Calculated properties

Task: estimate the RPBE//rev-vdW-DF2 result for SiH₄(ads) → SiH₃(ads) + H(ads) on Si-terminated RhSi(011), MnP structure with axes b < a < c, at an Cl precoverage of 8.8 nm⁻² (1.58 nm² cell) (remark: the saddle is mainly another motion than the bond's breaking).
Answer: reverse activation barrier from the separately adsorbed products 1.26 eV

Q: What does HSE06 on r²SCAN geometries give for an O atom (bonded to 3 In and 1 Ga; 3.65 Å from the defect) at interstitial H (charge +1; as a hydroxyl; nearest metals In at 2.5 Å, Ga at 2.6 Å, In at 2.6 Å, Ga at 2.8 Å and In at 2.8 Å) in a-In-Ga-O (cation ratio In:Ga = 2:1) (remark: such values missed their lab check; a learned potential made the glass)?
A: The quadrupole coupling C_Q of ¹⁷O is -3.26 MHz.

Q: What does HSE06-D3(BJ)//r²SCAN+rVV10 give for the reaction OH* + CF3COOH → O2CCF3* + H2O (surface group's replacement) on α-cristobalite SiO₂(101) terminated by 4.9 non-geminal single silanol groups per nm² (1.63 nm² cell) (remark: not checked against measurements; a higher saddle may lie on the way; the saddle covers only a later part of the step; the saddle covers only part of the step)?
A: The reverse barrier (from the adsorbed products) is 0.66 eV.

Task: estimate the HSE06-D3(BJ)//r²SCAN+rVV10 result for the reaction SiH3CH3(g) → SiH2CH3* + H* (dissociative adsorption; SiH2CH3 goes to the P atom and H to the Ge atom) at the two atoms of one dimer (bare Ge and bare P) on clean Ge(001)-2×1 (2.56 nm² cell) (remark: not checked against measurements; its electronic state is in doubt).
Answer: adsorption energy before reaction (negative if bound) -0.55 eV and reaction energy (from the separated reactants to the product) -1.63 eV

Q: What does rev-vdW-DF2 give for solid Sc(C13H28N3)(C5H5)2 (C13H28N3 has SMILES CC(C)N=C([N-]C(C)C)N(C(C)C)C(C)C) (molecular crystal, space group P21/c, 4 formula units per primitive cell, hypothetical packing copied from the Y analogue)?
A: The density is 1.222 g/cm³ and the lattice constant along the unique axis is 29.071 Å.

Task: estimate the HSE06 on r²SCAN geometries result for InAlP₂ in the P-4m2 structure with 12.5% Cd occupancy of the Al sublattice (1.4×10²¹ cm⁻³) (ordered alloy, periodic array of neutral dopants, at the undoped r2SCAN lattice, no spin-orbit coupling) (remark: this method missed its lab check).
Answer: theoretical change in the band gap on doping (between the host-like band edges) -0.014 eV

Q: What does r²SCAN give for an In atom (neighbours O at 2.04, 2.20, 2.21, 2.35 and 2.43 Å; H at 1.89 Å; nearest metal Zn at 3.18 Å; 1.89 Å from the defect) at an O vacancy with one H 3.7 Å away (charge +1; as H on metal; the missing O was bonded to 3 In and 1 Zn; the metals nearest to the vacant site are Zn at 1.6 Å, In at 2.1 Å, In at 2.6 Å, Zn at 3.0 Å and In at 3.0 Å) in non-crystalline In–Ga–Zn oxide with [In]:[Ga]:[Zn] = 5:1:3 (remark: such values missed their lab check, which had only other elements; a learned potential made the glass)?
A: The quadrupole coupling C_Q of ¹¹⁵In is -282 MHz and the field-gradient asymmetry η is 0.68.

Q: What does ωB97M-V/SMD//B3LYP-D4 give for the reaction of HF with Si(OSiH₃)F₂–OSiH₃ (model compound for SiO₂) that cleaves the Si–O linkage in aqueous solution (2 further explicit waters, etchant at 1 mol/L, associative path) (remark: this method missed its lab check)?
A: The log10 of the Eyring rate per bond in s⁻¹ (25 °C, 1 mol/L of etchant) is 5.7 and the log10 of the second-order Eyring rate constant per bond in L mol⁻¹ s⁻¹ (25 °C, dilute limit) is 5.7.